Simulation summary

According to r2SCAN, monoclinic PdPt5Zn6 (space group P2/m, No. 10) has an unscreened Drude plasma frequency ħω_p of 7.01 eV, a lowest bare plasma energy over all polarisations of 6.04 eV, a lowest volume plasmon energy E_p of 16.20 eV, a negative of the ratio of the real to the imaginary part of the permittivity at 633 nm of 0.38, a solar absorptance of an opaque sample of 34 % and a visible transmittance T_vis at a film thickness of 10 nm of 31 %.
According to r2SCAN+rVV10, Ac4N2S3 (space group Pnnm) has an average Bader charge of Ac of 2.00 e, an average Bader charge of N of -1.85 e and an average Bader charge of S of -1.43 e.
According to r2SCAN, tetragonal AgMgSn2 (space group P4/mmm, No. 123) has an imaginary part of the interband dielectric function at 0.5 eV of 110, an imaginary part of the interband dielectric function at 0.75 eV of 67, an imaginary part of the interband dielectric function at 1 eV of 40, an imaginary part of the interband dielectric function at 1.25 eV of 19, an imaginary part of the interband dielectric function at 1.5 eV of 15 and an imaginary part of the interband dielectric function at 2 eV of 22.
According to r2SCAN, TmNiAl (space group P-62m) has a Re ε_r at 633 nm wavelength of 4.1 and an imaginary dielectric function ε_2(633 nm) of 18.
At the r2SCAN level, hexagonal In3PdSn2Sr3 (space group P-62m, No. 189) (remark: metallic, and in good metals electrons carry most of the heat) shows a Pugh's ductility index (B/G) of 1.55, a longitudinal speed of sound of 3.67 km/s, a transverse speed of sound of 2.16 km/s, a Debye sound velocity v_D of 2.40 km/s, a T_Debye of 235 K and a theoretical minimum κ_L of 0.48 W/(m·K).
At the r2SCAN level, orthorhombic YZr (space group Pbcm, No. 57) shows a rigidity modulus of 28.2 GPa, an elastic modulus of 72.1 GPa, a Poisson's ratio ν of 0.28, a D_calc of 5.25 g/cm³, an inverse volume compressibility of 51.5 GPa and an A_U of 0.74.
According to r2SCAN+rVV10, triclinic C18H18N8Pd (space group P-1, No. 2) has a C44 of 9.7 GPa, a C55 of 9.0 GPa, a C66 of 9.6 GPa, a C14 of 0.8 GPa, a C15 of -0.1 GPa and a C16 of 0.0 GPa.
According to r2SCAN+rVV10, BiPaS3 (space group P21/m) has a volume of 25 Å3/atom.
At the r2SCAN+rVV10 level, Rb3SmTm2Te6 (space group C2/m) (remark: 4f levels left out) shows an energy above the convex hull of 0.0 meV atom⁻¹, a D_calc of 5.72 g/cm³ and a SOC-corrected formation energy of -1.621 eV/atom.
According to r2SCAN, monoclinic CaCuGaMg (space group C2/m, No. 12) has a Ca-site V_zz of 2.72 ×10²¹ V/m², a calcium electric field gradient (EFG) asymmetry parameter of 0.41, a Ca NQCC (absolute value) of 2.68 MHz, a frequency of the uppermost Ca NQR line of 0.564 MHz, a Mg-site V_zz of 0.69 ×10²¹ V/m² and a magnesium electric field gradient (EFG) asymmetry parameter of 0.32.
According to r2SCAN+rVV10 shifted to the HSE06 gap, trigonal Br6MgTbTl (space group P-31c, No. 163) has a refractive index extrapolated to infinite wavelength of 1.90, a high-frequency dielectric constant ε_∞ of 3.60, a refractive index n (λ = 589 nm) of 1.95, a Δn (long-wavelength limit) of 0.006, a refractive-index anisotropy at 589 nm of 0.005 and an Abbe number V_d of 24.
According to r2SCAN, ScMg5 (space group Cmmm) has a g(E_F) of 0.53 per eV per atom.